First-principles data

formula, system, method, remark, ⁹¹Zr Fermi contact term A_iso [MHz]
baddeleyite (ZrO2), "O_i-Hf_Zr pair, charge -1, spin 1/2, about C1 symmetry, nucleus: Zr with 8 O at 2.07 to 2.33 Å, 2.11 Å from the atom with the most spin", r2SCAN on HSE06 geometries, this charge is never the stable one; the isotropic part is numerically unsure by about 3 MHz; the isotropic part lacks core polarization; in a test radical the isotropic part was over 25% off the all-electron value, 14.1